| Compound | Space group | Case | Theory | Remark | Rigid ΔW_sep per Ga atom (doped minus pure crystal) [eV] | Critical stress σ_c for rigid cleavage, estimated at the r²SCAN peak-stress opening [GPa] | Relative change in cohesive strength vs. the pure crystal (estimated at the r2SCAN peak-stress separation) [%] |
|---|---|---|---|---|---|---|---|
| Cu | Fm-3m, cubic | brittle cleavage along a (111) sheet of Ga solutes occupying Cu lattice sites, gallium sheet concentration 4.52/nm², equivalent to 1 in every 4 primitive planar cells, neutral supercell, split at an interlayer distance of 2.06 Å | PBEsol on rescaled r2SCAN geometries | not checked against measurements | -0.49 | 21.5 | -9.4 |
| Si | Fd-3m | cleavage through a sheet of Ga on Si sites in the (111) plane, 1.95 Ga per nm² or 1 per 4 primitive cells of the plane, neutral cell, cut between atomic planes 2.36 Å apart | r2SCAN+rVV10 on r2SCAN geometries | not checked against measurements | -0.54 | 21.7 | -4.8 |